{"compound": "Sc2VN3", "space_group": "P-3m1", "system": "(10-10) surface, 10.7 Å film", "method": "GGA-PBE", "surface energy [J/m²]": 2.29}